PBEsol predicts that Cu substituting for Au in CoAuSn2 in P-3m1 (16.7% Cu) has a D(E) averaged from about 0.4 eV below to about 0.4 eV above E$_F$ of 0.592 states/eV per atom.

HSE06 predicts that a neutral Ga vacancy in Hf3GaN in Cmcm (30-atom cell) has a D(E) averaged from about 0.4 eV below to about 0.4 eV above E$_F$ of 0.427 states/eV per atom.

BEEF-vdW predicts that indium at the gallium position (InGa) (9-fold site) in Ga$_6$NiCa in P4/mmm (1 in 24) has a D(E) averaged from about 0.4 eV below to about 0.4 eV above E$_F$ of 0.282 states/eV per atom.

r2SCAN gives a neutral vacancy on the gold sublattice (VAu) in ZnAu$_2$Mg$_4$ in R-3m (28-atom cell) a D(E) averaged from about 0.4 eV below to about 0.4 eV above E$_F$ of 0.312 states/eV per atom.